Task: estimate the HSE06 on r²SCAN geometries result for an O atom (bonded to 2 In and 1 Zn; 2.67 Å from the defect) at interstitial H (charge -1; as a hydroxyl; nearest metals In at 2.5 Å, Zn at 2.7 Å, In at 2.8 Å, In at 2.8 Å and In at 3.1 Å) in a-InGaZnO (In:Ga:Zn = 2:1:3) (remark: such values missed their lab check; a learned potential made the glass; it may ionize in a larger cell; metals trap two of the electrons, and in HSE06 such forms are almost never as stable as charge +1; includes a lasting rearrangement of the glass).
Answer: C_Q (e²qQ/h) of ¹⁷O 5.58 MHz

Q: What does LAK on r²SCAN geometries give for an O atom (bonded to 3 In at 2.07 to 2.13 Å) in amorphous InGaZnO4 (cooled at 270 K/ps) (defect-free, quenched sample 1) (remark: such values missed their lab check; a learned potential made the glass)?
A: The C_Q (e²qQ/h) of ¹⁷O is 4.41 MHz.

Q: What does HSE06 on r²SCAN geometries give for an O atom (bonded to 4 In at 2.09 to 2.19 Å) in a-In-Zn-O (cation ratio In:Zn = 5:1) (defect-free, quenched sample 2) (remark: such values missed their lab check; a learned potential made the glass)?
A: The C_Q (e²qQ/h) of ¹⁷O is 1.70 MHz.

Q: What does HSE06 on r²SCAN geometries give for an O atom (bonded to 3 In; 3.30 Å from the defect) at interstitial H (charge -1; as a hydroxyl; nearest metals In at 2.3 Å, In at 2.6 Å, In at 2.7 Å, In at 2.8 Å and In at 3.0 Å) in amorphous In2O3 (remark: such values missed their lab check; a learned potential made the glass; it may ionize in a larger cell; metals trap two of the electrons, and in HSE06 such forms are almost never as stable as charge +1; includes a lasting rearrangement of the glass)?
A: The C_Q (e²qQ/h) of ¹⁷O is 5.52 MHz.